InGaZnO<sub>4</sub> (amorphous, low density, 4.75 g/cm³), In atom (neighbours O at 2.07, 2.09, 2.12, 2.17 and 2.28 Å; nearest metal Zn at 3.08 Å; 7.76 Å from the defect) at an O vacancy (charge +1; the missing O was bonded to 2 In, 1 Ga and 1 Zn; nearest metals Ga at 1.9 Å, Zn at 2.4 Å, In at 2.7 Å, In at 2.8 Å and Zn at 3.4 Å) | HSE06 on r²SCAN geometries (remark: a learned potential made the glass; this form is never the stable one in HSE06) | net s spin on the atom (in its PAW sphere): 0.002 electrons | net p spin on the atom (in its PAW sphere): 0.000 electrons | net d spin on the atom (in its PAW sphere): 0.000 electrons